ωB97M-V/SMD//B3LYP-D4 predicts that the wet-etch step in which H₃PO₄ cleaves the Si-O bond of Si(CH₂CH₂CF₃)(OH)₂-OSiH₃, a cluster representing a low-κ film or a silane monolayer, in aqueous solution (3 added explicit waters, c(etchant) = 1 mol/L, along the associative path) (remark: this method missed its lab check; in ωB97M-V/SMD it lies below a neighboring minimum, so is no barrier from that side) has a ΔG_TS2 relative to the free reactants (Si-O breaking, T = 25 °C) of 65.2 kJ/mol.

LC-ωPBE-D3(BJ)/SMD//B3LYP-D4 gives the wet-etch step in which aqueous H₂PO₄⁻ breaks the Zr-O bond of the ZrO₂ cluster model Zr(OH)₃-OZr(OH)₃ (3 additional explicit waters, etchant concentration 1 mol/L, via initial coordination of the entering group to the metal) (remark: this method missed its lab check; in ωB97M-V/SMD it lies below a neighboring minimum, so is no barrier from that side; includes the metal's uptake of water; the metal may hold too few waters; forms with a further bridge, which can be much lower, were left out) a Gibbs free energy change from the isolated reactants to the second transition state (hydrogen transfer) at 25 °C of -98.2 kJ/mol.

ωB97M-V/SMD//B3LYP-D4 predicts that breaking of the Si–O bond in the SiO₂ model compound Si(OSiH₃)₂(OH)-OH by the HO₂⁻ ion (its O–O bond remaining unbroken) under aqueous conditions (3 added explicit waters, c(etchant) = 1 mol/L, along the associative path) (remark: this method missed its lab check; in ωB97M-V/SMD it lies below a neighboring minimum, so is no barrier from that side) has a Gibbs free energy change from the isolated reactants to the second transition state (hydrogen transfer) at 25 °C of 39.5 kJ/mol.

ωB97M-V/SMD//B3LYP-D4 predicts that Mo-O bond breaking by F⁻(aq) in MoO₃ modeled as a MoO₂(OH)-OMoO₂OH cluster (no explicit water beyond the model, etchant concentration 1 mol·L⁻¹, initial binding of the new group at the metal) (remark: this method missed its lab check; the vibrations don't confirm a saddle; includes the metal's uptake of water; the metal may hold too few waters; with so few waters the separated reactants lie too high, so the etchant seems too reactive; forms with a further bridge, which can be much lower, were left out) has a ΔG_TS2 relative to the free reactants (Mo-O breaking, T = 25 °C) of -79.0 kJ/mol.